Computed values

DFT-PBEsol gives gamma-H2CdO2 (uniaxially strained by -1% along [100]) (remark: doubtful) a shortest O–X distance (X in the first shell) of 0.987 Å.

DFT (r2SCAN) gives O5 Ta1 V1 in No. 6 (remark: doubtful) a shortest O–X distance (X in the first shell) of 1.655 Å and a maximum first-shell O–neighbour separation r_max of 2.184 Å.

DFT-PBEsol predicts that Mn1 O2 S2 V1 in No. 6 has a shortest O–X distance (X in the first shell) of 1.766 Å and a maximum first-shell O–neighbour separation r_max of 1.967 Å.

DFT-PBEsol gives Hf1 O6 Sn1 Sr2 in No. 12 a shortest O–X distance (X in the first shell) of 2.058 Å and a maximum first-shell O–neighbour separation r_max of 2.066 Å.

DFT-PBEsol predicts that La5 O9 Y1 in No. 8 has a shortest O–X distance (X in the first shell) of 2.220 Å and a maximum first-shell O–neighbour separation r_max of 3.176 Å.

DFT-PBE gives Hf1 Ir2 Nb1 O8 in No. 12 a shortest O–X distance (X in the first shell) of 2.000 Å and a maximum first-shell O–neighbour separation r_max of 2.108 Å.

DFT (LDA) gives Li2 O3 Te1 in No. 9 a shortest O–X distance (X in the first shell) of 1.886 Å and a maximum first-shell O–neighbour separation r_max of 2.210 Å.

DFT-PBEsol gives 2H-CuInO2 in P63/mmc (remark: doubtful) a shortest O–X distance (X in the first shell) of 1.837 Å and a maximum first-shell O–neighbour separation r_max of 1.837 Å.

DFT-PBEsol gives O10 Ta3 V1 in No. 38 (under +1.5% shear between [001] and [100]) (remark: doubtful) a shortest O–X distance (X in the first shell) of 1.685 Å.

DFT-PBEsol gives H1 Li1 O1 in No. 160 (uniaxially strained by -1.5% along [0001]) (remark: doubtful) a shortest O–X distance (X in the first shell) of 0.984 Å and a maximum first-shell O–neighbour separation r_max of 0.984 Å.

DFT (r2SCAN) gives Hf2 N2 O1 in No. 15 a shortest O–X distance (X in the first shell) of 2.130 Å and a maximum first-shell O–neighbour separation r_max of 2.312 Å.

DFT-PBEsol predicts that theta-Al2O3 has a shortest O–X distance (X in the first shell) of 1.769 Å and a maximum first-shell O–neighbour separation r_max of 2.005 Å.

DFT-PBEsol gives SiO2 in C2 a shortest O–X distance (X in the first shell) of 1.611 Å and a maximum first-shell O–neighbour separation r_max of 1.645 Å.

DFT (r2SCAN) gives monoclinic MgWO4 a shortest O–X distance (X in the first shell) of 1.801 Å and a maximum first-shell O–neighbour separation r_max of 2.134 Å.

DFT-PBEsol predicts that GeSiO4 in Pc has a shortest O–X distance (X in the first shell) of 1.619 Å and a maximum first-shell O–neighbour separation r_max of 1.756 Å.

DFT (r2SCAN) predicts that ordered In0.5Al1.5O3 in No. 8 has a shortest O–X distance (X in the first shell) of 1.741 Å and a maximum first-shell O–neighbour separation r_max of 2.180 Å.